Pt3Ge2 (space group Cmcm) / r2SCAN meta-GGA (remark: has imaginary modes; without LO-TO splitting) / highest Γ-point phonon frequency: 236 1/cm
AgFe(SeO4)2 (space group C2/m) / r²SCAN+U (remark: without LO-TO splitting) / highest Γ-point phonon frequency: 948 1/cm